[HSE06 hybrid DFT] Ge3STe5 (P3m1), on the lattice of Zr3STe5: density of states within about 0.2 eV of the Fermi level = 0.421 states/eV per atom
[DFT (PBEsol)] hafnium platinum germanide HfPtGe₂ (#129): density of states within about 0.2 eV of the Fermi level = 0.494 states/eV per atom, shear modulus (Hill average) = 68.87 GPa, Young's modulus (Hill average) = 178.7 GPa, elastic constant C11 = 208.9 GPa, elastic constant C12 = 130.4 GPa, elastic constant C13 = 106.5 GPa
[DFT-LDA] intermetallic AlLa₂Y (#123): density of states within about 0.2 eV of the Fermi level = 1.318 states/eV per atom, mean Fermi velocity = 3.031 10⁵ m/s
[r2SCAN meta-GGA] intermetallic MgGa₅ (#155): density of states within about 0.2 eV of the Fermi level = 0.322 states/eV per atom, Drude plasma energy (mean over directions) = 9.641 eV, Drude plasma energy (in the basal plane) = 9.587 eV, Drude plasma energy (along c) = 9.748 eV, resistivity times mean free path, ρλ (mean over directions) = 7.503 10⁻¹⁶ Ω m², resistivity times mean free path, ρλ (in the basal plane) = 7.539 10⁻¹⁶ Ω m²
[HSE06 hybrid DFT] SrMg3Pd2 (P6/mmm): density of states within about 0.2 eV of the Fermi level = 0.365 states/eV per atom
[MGGAC] intermetallic Mo₃Ru (#10): density of states within about 0.2 eV of the Fermi level = 0.916 states/eV per atom, mean Fermi velocity = 4.564 10⁵ m/s
[HSE06 hybrid DFT] ordered Hf₁.₅Ti₀.₅Rh (#99): density of states within about 0.2 eV of the Fermi level = 0.406 states/eV per atom, shear modulus (Hill average) = 72.47 GPa, Young's modulus (Hill average) = 188.9 GPa, elastic constant C11 = 264.4 GPa, elastic constant C12 = 104.0 GPa, elastic constant C13 = 123.6 GPa
[DFT (PBEsol)] tantalum vanadium silicide TaV₂Si₆ (#21): density of states within about 0.2 eV of the Fermi level = 0.493 states/eV per atom, shear modulus (Hill average) = 151.7 GPa, Young's modulus (Hill average) = 359.2 GPa, Poisson's ratio (Hill average) = 0.184, longitudinal speed of sound in a polycrystal = 7.857 km/s, transverse speed of sound in a polycrystal = 4.892 km/s
[DFT-LDA] HfSnS3Te (P3m1), on the lattice of TiSnS3Te: density of states within about 0.2 eV of the Fermi level = 0.476 states/eV per atom
[optB88-vdW] WPt2SSe5 (P3m1): density of states within about 0.2 eV of the Fermi level = 0.176 states/eV per atom
[optB88-vdW] MgNb2Rh3 (P4/mmm): density of states within about 0.2 eV of the Fermi level = 0.920 states/eV per atom
[DFT (PBEsol)] LaScNi2Al2 (P-3m1): density of states within about 0.2 eV of the Fermi level = 0.802 states/eV per atom, shear modulus (Hill average) = 17.89 GPa, Young's modulus (Hill average) = 50.16 GPa, elastic constant C11 = 152.7 GPa, elastic constant C12 = 91.84 GPa, elastic constant C13 = 51.84 GPa
[DFT (PBEsol)] intermetallic Nb₃Rh (#223), -2% biaxial strain in the (111) plane: density of states within about 0.2 eV of the Fermi level = 0.804 states/eV per atom, energy relative to the unstrained cell = 12.47 meV/atom, mean in-plane stress, positive in tension = -6.139 GPa
[HSE06 hybrid DFT] copper iridium germanide Cu₃Ir₄Ge₂ (#164), on the lattice of Cu3Co4Ge2: density of states within about 0.2 eV of the Fermi level = 0.383 states/eV per atom
[SCAN+rVV10] Pt2NiGa (P4/mmm): density of states within about 0.2 eV of the Fermi level = 0.400 states/eV per atom, mean Fermi velocity = 3.661 10⁵ m/s, spin polarisation near the Fermi level = -49.41 %, largest spin moment on one atom = 0.762 μB
[AM05] intermetallic Ag₅Li (#47), on the lattice of Ag5Cu: density of states within about 0.2 eV of the Fermi level = 0.264 states/eV per atom
[DFT (PBEsol)] FeSi-type PtAl: density of states within about 0.2 eV of the Fermi level = 0.202 states/eV per atom
[HSE06 hybrid DFT] cobalt palladium arsenide CoPdAs (#216) (remark: doubtful: a missing or small moment may come from starting with too little spin, or none): density of states within about 0.2 eV of the Fermi level = 0.387 states/eV per atom, mean Fermi velocity = 4.410 10⁵ m/s, shear modulus (Hill average) = 60.14 GPa, Young's modulus (Hill average) = 161.8 GPa, elastic constant C11 = 266.4 GPa, elastic constant C12 = 128.3 GPa
[MVS] Nb5Pt (Cmmm): density of states within about 0.2 eV of the Fermi level = 0.783 states/eV per atom
[WC] Fe2Al3 (P-3m1) (remark: not the ground state): density of states within about 0.2 eV of the Fermi level = 0.771 states/eV per atom, spin polarisation near the Fermi level = -53.05 %, largest spin moment on one atom = 1.746 μB
[rVV10] calcium hafnium titanium antimonide Ca₂HfTiSb₄ (#10): density of states within about 0.2 eV of the Fermi level = 0.314 states/eV per atom
[HISS] NiAs-type scandium monotelluride: density of states within about 0.2 eV of the Fermi level = 0.449 states/eV per atom
[BEEF-vdW] intermetallic TiSn₂ (#139): density of states within about 0.2 eV of the Fermi level = 1.102 states/eV per atom, mean Fermi velocity = 3.899 10⁵ m/s, Drude plasma energy (mean over directions) = 5.106 eV, Drude plasma energy (in the basal plane) = 5.240 eV, Drude plasma energy (along c) = 4.828 eV, resistivity times mean free path, ρλ (mean over directions) = 9.559 10⁻¹⁶ Ω m²
[DFT-LDA] TiNb2Mo3 (Cmm2), +1.2% biaxial strain in the (100) plane: density of states within about 0.2 eV of the Fermi level = 1.061 states/eV per atom